First-principles data

amorphous InZnO_x (In/Zn = 1/2), In atom (bonded to 5 O; 3.27 Å from the defect) at an O vacancy (charge +2; the missing O was bonded to 3 In and 1 Zn; nearest metals In at 2.3 Å, Zn at 2.5 Å, In at 2.7 Å, In at 3.2 Å and In at 3.3 Å) by r2SCAN meta-GGA (remark: such values missed their lab check, which had only other elements; a learned potential made the glass) → indium-115 quadrupolar coupling C_Q 228 MHz, quadrupolar asymmetry parameter η_Q 0.88
amorphous InGaO_x (In/Ga = 3/1), In atom (neighbours O at 2.09, 2.13, 2.16, 2.17 and 2.35 Å; H at 1.90 Å; nearest metal In at 3.05 Å; 1.9 Å from the defect) at interstitial H (charge -1; as H on metal; nearest metals In at 1.9 Å, In at 2.0 Å, In at 3.2 Å, In at 3.4 Å and In at 3.5 Å) by LAK on r²SCAN geometries (remark: such values missed their lab check, which had only other elements; a learned potential made the glass; usually not the lowest form at this charge) → indium-115 quadrupolar coupling C_Q 108 MHz, quadrupolar asymmetry parameter η_Q 0.83